antimony(V) oxide (space group C2/c)
functional: DFT-PBEsol
remark: without LO-TO splitting
maximum zone-center phonon frequency (no LO-TO splitting): 815 cm-1

Cd3Be2S4Te (space group R3m)
functional: TM
electron effective mass m*: 0.20 m₀